DFT results

Ti2NbZn (P4/mmm) by HSE12s -> density of states within about 0.4 eV of the Fermi energy 0.749 states/eV per atom